Computed values

crystal, system, method, remark, quadrupole coupling C_Q of ¹⁷O [MHz], field-gradient asymmetry η
a-In-Zn-O (cation ratio In:Zn = 5:1), "O atom (bonded to 3 In; to 4 In without the defect; 2.61 Å from the defect) at an O vacancy (charge +2; the missing O was bonded to 4 In; nearest metals In at 2.2 Å, In at 2.2 Å, In at 2.4 Å, In at 2.4 Å and In at 3.0 Å)", r²SCAN, such values missed their lab check; a learned potential made the glass, 2.79, 0.70